Calculated properties

4H-SiC, Sb_i center, in the lowest form on its migration path | PBEsol (remark: a rival form or path lies close; not checked against measurements) | lowest eigenvalue of the elastic dipole tensor in charge state +3, with the Fermi level at the VBM (positive for lattice expansion) 25.5 eV | intermediate principal value of the elastic dipole tensor (positive = expansive) for charge state +3, Fermi level at the VBM 30.8 eV | maximum principal elastic dipole, charge +3, E_F − E_VBM = 0 (positive for expansion) 31.7 eV